According to GGA-PBE, tetragonal ordered In₀.₆₂₅Ga₀.₃₇₅N [P4̄, tetragonal] has a lattice parameter a of 4.872 Å and a unit cell dimension c of 9.659 Å. According to GGA-PBE, the (1 0 1) tetragonal Sr-122 surface [I4/mmm, tetragonal] (11.1 Å film) (remark: doubtful) has a density of electronic states g(E) within roughly 0.2 eV on either side of the Fermi level of 1.050 states/eV per atom. According to PW91, a freestanding sheet of rhombohedral ordered GaTe₀.₅Se₀.₅ [R3m, rhombohedral] (1 layer) (remark: doubtful) has a conduction band minimum below the vacuum level of 4.23 eV. According to DFT-LDA, the (1 0 0) monoclinic ZrTi₂N₃ surface [C2/m, monoclinic] (19.6 Å film) (remark: doubtful: it includes the strain energy of another functional's geometry) has a surface energy σ of 1.54 J/m².